Computed values

According to optB88-vdW//r2SCAN+rVV10, N,N-dimethylaniline adsorbed on Cu(111) (clean surface) (supercell area of 0.88 nm²) (remark: not checked against measurements) has a ΔE_ads for the molecularly adsorbed state (negative = stable) of -1.09 eV. According to r2SCAN+rVV10, the reaction Si-F + HBr → Si-Br + HF of one molecule with one Si-F bond in amorphous Si36F8O68 representing fluorosilicate glass (SiOF) with 7 at.% F (one 1.58 Å bond chosen for a low-energy final state, first coordination shell 1 F + 3 O around the attacked Si and 1 Si around the leaving F) (remark: barely checked against measurements; the glass is a bond-switching model; probably about 0.2 eV too low, to judge by coupled cluster on molecules) has a TS energy (relative to the isolated molecule and bare glass) of 1.48 eV and a transition-state energy above the molecule's lowest state beside the bond of 1.89 eV. At the BEEF-vdW on rescaled rev-vdW-DF2 geometries level, Sb in place of one Mo atom 2.3 Å below the stepped Mo(321) surface (remark: the same calculation in rev-vdW-DF2 missed its lab check on pure metals) shows an E_form(Sb_Mo) with respect to SbH3(g) − 3/2 H2(g) and solid Mo of -0.31 eV and an E_seg (vs. equivalent site 4.0 Å deep, negative when this site is preferred) of 0.19 eV. According to r2SCAN, an O atom (neighbours Zn at 1.85 Å (which has 3 O), Ga at 1.92 Å (4 O), Zn at 2.14 Å (4 O), In at 2.41 Å (6 O); 1.92 Å from the defect) at an O vacancy (charge +2; the missing O was bonded to 1 Ga and 2 Zn; nearest metals Zn at 2.0 Å, Zn at 2.0 Å, Ga at 2.6 Å, Ga at 2.9 Å and In at 3.7 Å) in non-crystalline InGaZnO4 (remark: not checked against measurements; a learned potential made the glass; includes a lasting rearrangement of the glass; without the cell's charged background, about 0.2 eV higher per unit of positive charge; with the core hole its sign may differ) has a ΔE_B(O 1s, initial state) with respect to the pristine-film O average of 0.35 eV and a defect-induced initial-state shift in the O 1s binding energy of the same atom of 0.92 eV. According to r2SCAN+rVV10, HfO2:Al,Ce (P21/c monoclinic), Al on 12.5% and Ce on 6.25% of cation sites, compensating vacancies on 3.12% of O sites (zero stress, one Hf26Al4Ce2O62 special quasirandom structure (SQS)) has an ECN of Al of 5.1, a mean bond distance of Al to its bonded neighbours of 1.892 Å, an ECN of Hf of 6.5, a mean bond distance of Hf to its bonded neighbours of 2.113 Å, an ECN of Ce of 6.3 and a mean bond distance of Ce to its bonded neighbours of 2.267 Å. At the HSE06 level, interstitial Ti in As2Se3 [C2/m] (remark: a lower state may be missing; the guest may have taken a host atom's site; less sure for a partly filled d or f shell; this method missed its lab check) shows a (+3/+2) level relative to the valence band maximum of 0.60 eV and a (+3/+2) level's depth below the conduction band minimum of 0.42 eV. According to rev-vdW-DF2, the (211) surface of MoSi2 [I4/mmm] (outer planes as cut: Si/Si/Mo/Si at depths of 0.0/0.5/0.9/1.4 Å, axes: 3.2 × 3.2 × 7.9 Å) (remark: not checked against measurements) has a surface energy per unit area (at mid-range chemical potentials) of 2.64 J m-2, a surface energy per unit area (Si-poor limit) of 2.79 J m-2 and a surface energy per unit area (Si-rich limit) of 2.49 J m-2. At the r2SCAN level, tetragonal HfO2 (P42/nmc) whose cation sites are 6.25% Y and 3.12% Ce and whose O sites are 1.56% vacant for charge compensation (zero stress, one Hf29Y2CeO63 special quasirandom structure (SQS)) (remark: not checked against measurements; the tetragonal cell has distorted in this method) shows a calculated band gap (counting any defect levels) of 2.36 eV.